Computed values

| crystal | system | theory | remark | absolute IR intensity A per cell (E-field perpendicular to the surface) [km/mol] |
|---|---|---|---|---|
| hydrogen-terminated silicon (111) with one hydrogen atom on every surface atom | band of the Si-H stretch of SiH bonded to three Si (the lower in wavenumber of 2 such; one mode per cell) at the reacting site after the step Si-H* + SiMe3(NMe2) → Si-SiMe3* + HNMe2, A_cell = 1.2 nm² | r2SCAN+rVV10 | not checked against measurements; this method's intensities are noisy on Si and Ge, and weak ones by twofold or more; the product may have lower forms | 14 |
| amorphous SiO2 surface model (OH coverage = 4.1 nm⁻²) | band of the bend of SiH bonded to Cl and two O (2 modes per cell) at the reacting site after the step O-SiHCl2* + H2O → O-SiHCl(OH)* + HCl (earlier: SiHCl3 binds at O-H and loses Cl as HCl), A_cell = 1.5 nm² | r2SCAN+rVV10 | not checked against measurements; one small patch, and a learned potential made the glass; the product may have lower forms | 33 |